Calculated properties

Compound  Case  Theory  Remark  Result
hydroxylated monoclinic HfO2(-111), with 2.3 terminal OH and 2.3 bridging OH per nm²  reaction O-H* + HfCl4 → O-HfCl3* + HCl at a full inhibitor layer of (dimethylamino)trimethylsilane (bound by SiMe3(NMe2) + H* → SiC3H9* + C2H7N; 3.1 per nm²), 1.31 nm² cell, gas at 10 Pa  transition-state theory on r2SCAN+rVV10  not checked against measurements; a higher saddle may lie on the way; an unconfirmed saddle; with estimated vibrations  log10 A (s⁻¹), reaction from the adsorbed state, 250 °C 11.2; log10 of the forward rate constant from the adsorbed state (s⁻¹) at 250 °C -15.8
clean (0001) facet of Ru  reaction Ru-[C4H10Si]* + HfCl4 → Ru-HfCl3* + [C4H10Si]Cl at a full inhibitor layer of butylsilane (bound by SiH3(nBu) → SiC4H10* + H2; 6.3 per nm²), in-plane cell area 1.57 nm², pressure of the gas 10 Pa  transition-state theory on r2SCAN+rVV10  not checked against measurements; from a constrained structure, not a true saddle; the reference layer relaxed to a lower form; with estimated vibrations  log10 A (s⁻¹), reaction from the adsorbed state, 250 °C 12.0; log10 of the forward rate constant from the adsorbed state (s⁻¹) at 250 °C -36.6
clean (111) facet of Cu  reaction Ru(tmm)(CO)3 → Ru(CO)3* + tmm* (Ru(tmm)(CO)3 = tricarbonyl(trimethylenemethane)ruthenium) at a full inhibitor layer of benzenethiol (bound by PhSH → C6H5S* + ½ H2; 5.4 per nm²), less one molecule per cell,, in-plane cell area 1.48 nm², pressure of the gas 10 Pa  transition-state theory on r2SCAN+rVV10  not checked against measurements; a lower path may exist; from a constrained structure, not a true saddle; includes a rearrangement of the surface; the inhibitors move aside, over an unknown barrier; the top may be a constrained point on the way into the layer; with estimated vibrations  log10 A (s⁻¹), reaction from the adsorbed state, 250 °C 12.6; log10 of the forward rate constant from the adsorbed state (s⁻¹) at 250 °C -27.1; log10 of the reactive sticking probability at 250 °C -41.5
bare TiN(100)  reaction MoO2Cl2 → MoO2Cl* + Cl* at a full inhibitor layer of CF3C2H4SH (bound by CF3C2H4SH → C3H4SF3* + ½ H2; 5.6 per nm²), 1.78 nm² cell, gas at 10 Pa  transition-state theory on r2SCAN+rVV10  not checked against measurements; from a constrained structure, not a true saddle; its electronic state is in doubt; the top may be a constrained point on the way into the layer; with estimated vibrations  log10 A (s⁻¹), reaction from the adsorbed state, 400 °C 10.9; log10 of the forward rate constant from the adsorbed state (s⁻¹) at 400 °C -15.2
clean (110) facet of W  reaction HfCl4 → HfCl3* + Cl* at a full inhibitor layer of acetylacetone (enol) (bound by Hacac → C5H7O2* + ½ H2; 2.7 per nm²), in-plane cell area 1.48 nm², pressure of the gas 10 Pa  transition-state theory on r2SCAN+rVV10  not checked against measurements; from a constrained structure, not a true saddle; the top may be a constrained point on the way into the layer; with estimated vibrations  log10 A (s⁻¹), reaction from the adsorbed state, 250 °C 11.3
non-crystalline SiO₂ with 4.1 surface OH groups per square nanometer  reaction O-H* + CoCp(CO)2 → O-Co(CO)2* + CpH (CoCp(CO)2 = dicarbonyl(cyclopentadienyl)cobalt) at a full inhibitor layer of acetic acid (bound by AcOH + OH* → C2H3O2* + H2O; 3.4 per nm²), in-plane cell area 1.45 nm², pressure of the gas 10 Pa  transition-state theory on r2SCAN+rVV10  not checked against measurements; from a constrained structure, not a true saddle; one patch of a glass that a learned potential made; the slab has a lower form; with estimated vibrations  log10 A (s⁻¹), reaction from the adsorbed state, 250 °C 12.8; log10 of the forward rate constant from the adsorbed state (s⁻¹) at 250 °C -14.6
wz-CoO(0001) with 5.7 bridging OH nm⁻², as a model of the native oxide on cobalt  reaction HfCp(NMe2)3 → Hf(C5H5)(NMe2)2* + NMe2* (HfCp(NMe2)3 = (cyclopentadienyl)tris(dimethylamido)hafnium), in-plane cell area 1.40 nm², pressure of the gas 10 Pa  transition-state theory on r2SCAN+rVV10  this method missed its lab check on sticking probabilities; a lower path may exist; includes a rearrangement of the surface; with estimated vibrations  log10 A (s⁻¹), reaction from the adsorbed state, 250 °C 13.1; log10 of the forward rate constant from the adsorbed state (s⁻¹) at 250 °C 7.1
clean (110) facet of Mo  reaction Al(iBu)3 → Al(iBu)2* + iBu* (Al(iBu)3 = triisobutylaluminium) at a full inhibitor layer of butanethiol (bound by BuSH → C4H9S* + ½ H2; 5.9 per nm²), in-plane cell area 1.54 nm², pressure of the gas 10 Pa  transition-state theory on r2SCAN+rVV10  not checked against measurements; a surface atom is drawn up, over an unknown barrier; from a constrained structure, not a true saddle; its electronic state is in doubt; the inhibitors move aside, over an unknown barrier; with estimated vibrations  log10 A (s⁻¹), reaction from the adsorbed state, 250 °C 11.9; log10 of the forward rate constant from the adsorbed state (s⁻¹) at 250 °C -67.6